Calculated properties

compound	space group	method	mean atomic volume [Å^3/atom]
monoclinic AuRhS$_2$	P2/c	hybrid DFT (HSE06)	18